Calculated properties

Crystal  Space group  Case  Theory  Remark  Result
orthorhombic TaLu<sub>3</sub>O<sub>7</sub>  C222<sub>1</sub>  lead replacing lutetium (7-fold site), 1 in every 12 substituted  HSE06  -  lattice constant a 7.466 Å; lattice constant b 10.41 Å; lattice constant c 7.355 Å; mean distance from the doped site to its 7 nearest neighbours 2.434 Å; change in volume per atom 1.106 %
tetragonal GaMnGe  P4/nmm  zinc replacing manganese, 1 in every 8 substituted  r2SCAN  -  lattice constant a 4.043 Å; lattice constant c 5.895 Å; mean distance from the doped site to its 12 nearest neighbours 2.725 Å; change in volume per atom 0.365 %
orthorhombic BeSiP<sub>2</sub>  Pmn2<sub>1</sub>  -  r2SCAN  -  lattice constant a 3.627 Å; lattice constant b 7.230 Å; lattice constant c 5.104 Å; density 2.458 g/cm³; mean distance to the nearest neighbour 2.178 Å; mean distance from P to its 4 nearest neighbours 2.218 Å
trigonal Sn<sub>2</sub>ZrS<sub>3</sub>Se<sub>3</sub>  P3m1  chlorine replacing sulfur (site 3 of 3), 1 in every 12 substituted  r²SCAN+D3(BJ)  -  lattice constant a 3.755 Å; lattice constant c 18.25 Å; mean distance from the doped site to its 3 nearest neighbours 2.776 Å; change in volume per atom 0.668 %
trigonal CuMgSi  P31m  tin replacing silicon (next to 6 Cu and 3 Mg), 1 in every 9 substituted  r2SCAN  -  lattice constant a 6.296 Å; lattice constant c 4.066 Å; mean distance from the doped site to its 9 nearest neighbours 2.757 Å; change in volume per atom 2.793 %
triclinic In<sub>4</sub>Cu<sub>3</sub>AgTe<sub>8</sub>  P1  lead replacing copper (site 1 of 3), 1 in every 6 substituted  r2SCAN  -  lattice constant a 6.411 Å; lattice constant b 7.822 Å; lattice constant c 11.99 Å; mean distance from the doped site to its 4 nearest neighbours 3.111 Å; change in volume per atom 5.015 %
monoclinic AuPt<sub>2</sub>CaO<sub>6</sub>  C2/m  -  r2SCAN  -  lattice constant a 7.216 Å; lattice constant b 10.25 Å; lattice constant c 3.330 Å
cubic ordered In<sub>0.875</sub>Al<sub>0.125</sub>  Fm-3m  cadmium replacing indium (next to 12 In), 1 in every 28 substituted  r2SCAN  -  lattice constant a 9.276 Å; mean distance from the doped site to its 12 nearest neighbours 3.252 Å; change in volume per atom -0.803 %
monoclinic CuY<sub>6</sub>Se<sub>3</sub>S<sub>2</sub>  C2/m  nitrogen replacing sulfur, 1 in every 8 substituted  r2SCAN  -  lattice constant a 6.908 Å; lattice constant b 11.96 Å; lattice constant c 6.991 Å; mean distance from the doped site to its 6 nearest neighbours 2.554 Å; change in volume per atom -1.412 %
TaMo3S7Te  P3m1  As substituting for S (site 1 of 7), 1 in 28  r²SCAN+D3(BJ)  -  lattice constant a 3.254 Å; lattice constant c 24.96 Å; mean distance from the doped site to its 3 nearest neighbours 2.580 Å; change in volume per atom 0.384 %
wurtzite CdSe  P63mc  Lu substituting for Cd, 1 in 18  r2SCAN  -  lattice constant a 4.369 Å; lattice constant c 7.135 Å; mean distance from the doped site to its 4 nearest neighbours 2.685 Å; change in volume per atom 1.665 %
Al<sub>2</sub>MgO<sub>4</sub> spinel  Fd-3m  molybdenum replacing aluminum, 1 in every 16 substituted  HSE06  -  lattice constant a 8.122 Å; mean distance from the doped site to its 6 nearest neighbours 2.089 Å; change in volume per atom 1.691 %
tetragonal Fe<sub>3</sub>O<sub>4</sub>  I4<sub>1</sub>/amd  tin replacing iron (4-fold site), 1 in every 12 substituted  r2SCAN  -  lattice constant a 6.010 Å; lattice constant c 8.490 Å; mean distance from the doped site to its 4 nearest neighbours 1.977 Å; change in volume per atom 1.622 %
monoclinic HfSi<sub>2</sub>  C2/c  lithium replacing silicon (next to 4 Hf and 4 Si), 1 in every 20 substituted  r2SCAN  -  lattice constant a 3.677 Å; lattice constant b 14.45 Å; lattice constant c 3.653 Å; mean distance from the doped site to its 8 nearest neighbours 2.720 Å; change in volume per atom -0.062 %
tetragonal CdCu<sub>2</sub>GeSe<sub>4</sub>  -  bromine replacing selenium, 1 in every 16 substituted  r2SCAN  -  lattice constant a 5.783 Å; lattice constant c 11.24 Å; mean distance from the doped site to its 4 nearest neighbours 2.704 Å; change in volume per atom 1.704 %
FeGa3  P42/mnm  Mn substituting for Fe, 1 in 8  PBEsol  -  lattice constant a 6.172 Å; lattice constant c 6.496 Å; mean distance from the doped site to its 9 nearest neighbours 2.440 Å; change in volume per atom 0.436 %
orthorhombic CuLi<sub>4</sub>NBr<sub>2</sub>  Immm  tellurium replacing bromine, 1 in every 10 substituted  r2SCAN  -  lattice constant a 3.669 Å; lattice constant b 6.350 Å; lattice constant c 11.88 Å; mean distance from the doped site to its 6 nearest neighbours 2.685 Å; change in volume per atom 0.515 %
tetragonal Ni<sub>5</sub>Pd<sub>2</sub>Fe  I4/mmm  -  r2SCAN  -  lattice constant a 3.664 Å; lattice constant c 14.14 Å
TiNb5  C2/m  -  r2SCAN  -  lattice constant a 4.638 Å; lattice constant b 13.98 Å; lattice constant c 3.303 Å
rhombohedral Cu<sub>2</sub>Ag<sub>3</sub>  R-3m  -  r2SCAN  -  lattice constant a 2.804 Å; lattice constant c 66.59 Å
MnRu4FeGa2  P4/mmm  Si substituting for Ga (site 1 of 2), 1 in 8  r2SCAN  -  lattice constant a 4.203 Å; lattice constant c 5.946 Å; mean distance from the doped site to its 8 nearest neighbours 2.517 Å; change in volume per atom -0.494 %
tetragonal Ni<sub>2</sub>HfSi<sub>2</sub>  I4/mmm  tantalum replacing hafnium, 1 in every 9 substituted  r2SCAN  -  lattice constant a 3.710 Å; lattice constant c 9.638 Å; mean distance from the doped site to its 16 nearest neighbours 2.940 Å; change in volume per atom -0.629 %
CoNi4  C2/m  -  PBEsol  -  lattice constant a 8.121 Å; lattice constant b 2.442 Å; lattice constant c 5.997 Å; density 9.410 g/cm³; mean distance to the nearest neighbour 2.439 Å; β of the conventional cell 119.3 °
tetragonal CuNi<sub>2</sub>Hf  I4/mmm  -  r2SCAN  -  lattice constant a 3.786 Å; lattice constant c 7.275 Å
Mg3Cu8Zn  Cm  -  r2SCAN  -  lattice constant a 8.463 Å; lattice constant b 4.871 Å; lattice constant c 8.442 Å
A15 SnV<sub>3</sub>  -  indium replacing vanadium, 1 in every 24 substituted  r2SCAN  -  lattice constant a 4.963 Å; mean distance from the doped site to its 14 nearest neighbours 2.968 Å; change in volume per atom 1.736 %
monoclinic Al<sub>4</sub>Cu<sub>5</sub>Co  C2/m  -  r2SCAN  -  lattice constant a 11.87 Å; lattice constant b 4.030 Å; lattice constant c 6.808 Å; density 6.012 g/cm³; mean distance to the nearest neighbour 2.416 Å; β of the conventional cell 124.7 °
Cu6Zn6In  C2/m  -  r2SCAN  -  lattice constant a 9.749 Å; lattice constant b 8.540 Å; lattice constant c 4.929 Å
Cr3Si-type NiV<sub>3</sub>  -  molybdenum replacing vanadium, 1 in every 24 substituted  r2SCAN  -  lattice constant a 4.646 Å; mean distance from the doped site to its 14 nearest neighbours 2.720 Å; change in volume per atom 0.700 %
rhombohedral SnMgC<sub>2</sub>O<sub>6</sub>  R-3  -  r2SCAN  -  lattice constant a 4.903 Å; lattice constant c 16.44 Å
tetragonal In<sub>3</sub>Hf<sub>5</sub>  P4/mmm  -  r2SCAN  -  lattice constant a 3.115 Å; lattice constant c 18.01 Å; density 11.76 g/cm³; mean distance to the nearest neighbour 3.097 Å; shortest distance between two atoms 3.083 Å
tetragonal Au<sub>3</sub>BaGe  P4/nmm  -  r2SCAN  doubtful: the k-mesh, or the interpolation on it, may be too coarse  lattice constant a 6.489 Å; lattice constant c 5.566 Å